Calculated properties

In3Al2AsSb4 (C2) / DFT-r2SCAN / ΔEf -0.3 eV atom⁻¹
platinum disulphide (PtS₂) (Fd3̄m) / TPSS (remark: doubtful: it includes the strain energy of another functional's geometry) / ΔEf -0.3 eV atom⁻¹; vs experiment: PtS2 (P-3m1): formation enthalpy -26 kcal/mol (298 K)
CaPtZnAl2 (I4mm) / DFT-PBEsol / ΔEf -0.6 eV atom⁻¹
Si₄C₃Ge (Pm) / PET-OMat-S (machine-learned potential) / ΔEf 0.1 eV atom⁻¹
Ba₁₂Al₂Zn (I4/m) / DFT-r2SCAN / ΔEf -0.1 eV atom⁻¹
HfTa₅Mo₄ (P4/mmm) / DFT-HSE06 (remark: doubtful: it includes the strain energy of another functional's geometry) / ΔEf -0.1 eV atom⁻¹
NbMoN₂ (P6₃/mmc) / DFT-PBEsol / ΔEf -1.0 eV atom⁻¹
Ni₄Co₈Pd₃Pt (P3m1) / DFT-PBEsol / ΔEf 0.1 eV atom⁻¹
K₅AuO₂Te (P4/mmm) / r2SCAN+rVV10 (remark: doubtful: it includes the strain energy of another functional's geometry) / ΔEf -1.2 eV atom⁻¹
SrMg₂Sn₂ (P4/nmm) / r2SCAN+rVV10 / ΔEf -0.5 eV atom⁻¹
PdCuSn2 (P-3m1) / DFT-PBEsol / ΔEf -0.3 eV atom⁻¹
Zr₂RuGa₃ (P6₃/mmc) / DFT-HSE06 (remark: doubtful: it includes the strain energy of another functional's geometry) / ΔEf -0.7 eV atom⁻¹